Simulation summary

At the HSE06 level, a (110)-oriented Zn2IrY8 surface in C2/m, no. 12 (9.6 Å film) (remark: doubtful: it includes the strain energy of another functional's geometry) shows a surface energy of 1.03 J/m².
At the r2SCAN level, a (11-20)-oriented ZnRh2Ba2 surface in R-3m, no. 166 (8.9 Å film) shows a density of states within about 0.2 eV of the Fermi level of 0.709 states/eV per atom.
According to r2SCAN, neutral V_{Se} (site 2 of 5) in Mo2Ta2Se5Te3 in P3m1, no. 156 (36-atom cell, from the pure elements) (remark: doubtful: it includes the strain energy of another functional's geometry) has a formation energy of 3.21 eV.
According to PBEsol, a (010)-oriented ZnBa2NAs surface in P21/m, no. 11 (8.3 Å film) has a calculated band gap of 0.79 eV.
According to MACE-MPA-0 (machine-learned potential), a 2D form of InSbTe3 in P2/m, no. 10 (1 layer) (remark: doubtful: it includes the strain energy of another functional's geometry) has a formation energy of -0.21 eV per atom.
At the PBEsol level, Fe substituting for Co in Cu2CoSiO5 in C2/m (1 in 4) (remark: doubtful) shows a substitution energy of -0.85 eV.
According to PET-OMat-S (machine-learned potential), neutral Mn_{Rh} in RhMnLaGe2 in I-4m2, no. 119 (30-atom cell, from the pure elements) has a formation energy of 1.19 eV.
According to PBEsol, a (101)-oriented PtNb2 surface in I4/mcm, no. 140 (12.0 Å film) (remark: doubtful: this method may have relaxed the cell to another structure than the given one) has a density of states within about 0.2 eV of the Fermi level of 1.146 states/eV per atom.
According to r2SCAN+SOC, a neutral C interstitial in La3SnO2 in I4/mmm (30-atom cell, from the pure elements) (remark: doubtful: it includes the strain energy of another functional's geometry) has a formation energy of 1.42 eV.
According to MGGAC, a (11-20)-oriented Ni2YMgSi2 surface in P-3m1, no. 164 (4.0 Å film) has a work function of 3.93 eV.
According to HSE06, Nb13Sc2Ta15C15 in Cm, no. 8 (close pair) (remark: doubtful: it includes the strain energy of another functional's geometry) has an interaction energy of the pair (negative for attraction) of 0.295 eV.
At the PBEsol level, a (11-20)-oriented GaInAsSb surface in P3m1, no. 156 (6.5 Å film) shows a mean distance to the nearest neighbour of 2.536 Å, a distance between the film's outermost nuclei of 4.837 Å and a shortest distance between two atoms of 2.411 Å.
At the r2SCAN level, In6Cu6La in C2/m, no. 12 shows a density of states within about 0.4 eV of the Fermi level of 0.257 states/eV per atom.
At the r2SCAN level, a (11-20)-oriented NiLaO6I surface in P312, no. 149 (5.2 Å film) shows an electron affinity of 5.67 eV.
According to PBEsol, a neutral In vacancy (site 4 of 4) in Mg2In9Sn in P4/mmm (24-atom cell, from the pure elements) has a formation energy of 0.49 eV.
At the HSE06 level, a (100)-oriented Y4CSn2 surface in I4/mmm, no. 139 (9.5 Å film) shows a calculated band gap of 0.00 eV.
At the HSE12 level, a (110) film of YScAgCu (about 10 Å thick, with Lu for the outermost Y) shows a work function of 3.55 eV.
At the SCAN+rVV10 level, HfZr5O6 in P-62m shows a volume of 12.7 Å³ per atom.
At the PBEsol level, In5AlMn2Ba2 in I4/mmm, no. 139 (remark: not the ground state) shows a volume of 25.3 Å³ per atom.
According to PET-OMat-S (machine-learned potential), Se_{Sb} (next to 1 Al and 3 In) in AlIn5As4Sb2 in P1, no. 1 (1 in 4) has a substitution energy of -0.85 eV.
At the r2SCAN level, a (100)-oriented Al5CuNi2Ti2 surface in P4/mbm, no. 127 (13.0 Å film) shows a density of states within about 0.2 eV of the Fermi level of 0.496 states/eV per atom.
According to MS0, a vanadium substitutional on Zr in L12 zirconium trialuminide in Pm-3m, no. 221 (1 in 8) (remark: doubtful: it includes the strain energy of another functional's geometry) has a substitution energy of 1.65 eV.
At the HSE06 level, the (010) surface of ScAgSnS3 in Cmcm (13.7 Å film) shows a calculated band gap of 1.51 eV.
According to PBEsol, Mn substituting for Mg (4-fold site) in Mg2Mo3O8 in P63mc (1 in 4) has a net spin moment of the cell of 5 μB.
At the HISS level, a (10-10)-oriented Ni3Sn-type Pt3U surface (9.8 Å film) shows a density of states within about 0.2 eV of the Fermi level of 0.280 states/eV per atom, a spin polarisation near the Fermi level of 22.66 % and a largest spin moment on one atom of 1.978 μB.
At the PET-MAD-S 1.6 (machine-learned potential) level, neutral V_{Al} in AlGa3Ca in I4mm, no. 107 (25-atom cell, from the pure elements) shows a formation energy of 0.55 eV.
According to PBEsol, O_{N} in AlZr3N2 in P63/mmc, no. 194 (1 in 12) has a substitution energy of -1.52 eV.
According to r2SCAN+D3(BJ)-ATM+SOC, neutral H_{i} in Cu4PdPt4 in I4/mmm, no. 139 (27-atom cell, from the pure elements) has a formation energy of 0.35 eV.
At the HSE06 level, neutral V_{F} (5-fold site) in TlFr4F5 in I4, no. 79 (40-atom cell, from the pure elements) shows a formation energy of 5.04 eV.
At the r2SCAN+D3(BJ) level, neutral V_{Al} (site 1 of 2) in Al2HgPo4 in I-4, no. 82 (35-atom cell, from the pure elements) (remark: doubtful: it includes the strain energy of another functional's geometry) shows a formation energy of 2.39 eV.
At the HISS+SOC level, a film with its surfaces parallel to the (010) planes of InCaBr3 (about 14 Å thick) shows a calculated smallest direct gap of 3.922 eV.
According to PBEsol+D3, a (11-20)-oriented Ca2SrN2 surface in P-3m1, no. 164 (9.8 Å film) (remark: doubtful: it includes the strain energy of another functional's geometry) has a surface energy of 1.43 J/m².